Computed values

AM05 predicts that Pd6Ag3AuSn2 in Cm (remark: doubtful: it includes the strain energy of another functional's geometry) has an alloy formation enthalpy from the Cmmm parent compounds Pd3Ag2Sn and Pd3Au2Sn of -3.618 meV/atom.